Computed values

## rhombohedral Co2 Ga1 Ni2 (R3̄m)
r2SCAN results
product of resistivity and electron mean free path along the least favourable axis: 16.6 ×10⁻¹⁶ Ω m²